Computed values

Calculations on NaScVF$_{6}$ [P4$_{2}$nm, tetragonal] with r2SCAN+U yield a calculated band gap of 2.47 eV.
With r2SCAN+U, we obtain for Na$_{4}$PuO$_{5}$ [I4/m, tetragonal] a calculated band gap of 1.54 eV.
With r2SCAN, we obtain for CaIn$_{5}$Ga [P4/mmm, tetragonal] a calculated band gap of 0.00 eV.
Calculations on Sr$_{3}$Fe$_{2}$O$_{6}$ [R$\bar{3}$c, rhombohedral] with HSE06 yield a calculated band gap of 2.54 eV.
Experimentally, S (Fddd) has a band gap of 2.5 eV. With HSE06, we obtain for rosickyite (S) a calculated band gap of 3.11 eV.
Calculations on ordered Rb$_{1.5}$Na$_{0.5}$AuP [Pm, monoclinic] with HSE06 yield a calculated band gap of 1.33 eV.
With HSE06, we obtain for LaPuH$_{5}$ [Cc, monoclinic] (remark: HSE06 closes the semilocal gap, though in our runs on magnetic salts it nearly always widened so narrow a gap, so its electrons may have settled in another state) a calculated band gap of 0.00 eV.
With r2SCAN, we obtain for WIrPt [Imm2] a calculated band gap of 0.00 eV.